First-principles data

Compound & System & Theory & Remark & Vacancy-mechanism activation energy referenced to W self-diffusion, ΔE$_{m}$ − E$_{b}$ with E$_{b}$ positive for attraction [eV] \\
\hline
Zr on W's site in amorphous W64B20N16 & mean over sites & PBEsol on r2SCAN geometries & not checked against measurements; a learned potential made the glass; other atoms move most in some hops; some hops end in hardly any well; some hops differ from the host atom's; sites were chosen for an easy hop of the host's atom & -1.01 \\